1. hydrogen-passivated Ge(100)-2×1 surface with a single H on every dimer atom, Mo atom (in Cl2MoO2; bonded to 2 O and 2 Cl, and to Ge of the surface) of reacted MoO2Cl2 (inserted into a surface Ge-Ge bond), areal coverage of 0.78 per square nanometer: r2SCAN ΔSCF on r2SCAN+rVV10 geometries (remark: its lab check passed, but had no case like this; its calibration, in a metal, may not carry over; other products may be lower; less sure, as electrons probably drifted into a level that the hole pulls down; less sure for a transition metal in a compound) core-level Mo 3d5/2 binding energy (from the vacuum level of the adsorbate-free surface, calibrated to one measured line) 235.63 eV
2. bare Co(0001), Mo atom (in Cl2Mo; bonded to 2 Cl, and to 4 Co of the surface) of the adsorbed product of the step MoCl3* → MoCl2* + Cl* (earlier: MoCl5 dissociates at its bond to Cl, then the fragment gives Cl to the face), coverage 1.19 per nm²: PBEsol ΔSCF on r2SCAN+rVV10 geometries (remark: its lab check passed, but had no case like this; its calibration, in a metal, may not carry over; the product may have lower forms; about the mean of a spin-split line; less sure for a transition metal in a compound) core-level Mo 3d5/2 binding energy (from the Fermi level, calibrated to one measured line) 228.12 eV